r²SCAN+rVV10 run on Si(100)-(2×1), with one OH and one H on each dimer, and every OH on the same side of the row, surface Si atom (bonded to 3 Si, and to O of the adsorbate; 1.6 Å below the adsorbate-free surface's top heavy atom) beside reacted Ti(OMe)4 (turned into C4H13O5Ti (with OH from the slab, on Si)), coverage 0.85 per nm² (remark: the surface is metastable, as it has a lower form; other products may be lower) finished: length of the shortest silicon–silicon bond = 2.35 Å, longest Si–Si bond length = 2.41 Å, r(Si_surf–O_ads) = 1.71 Å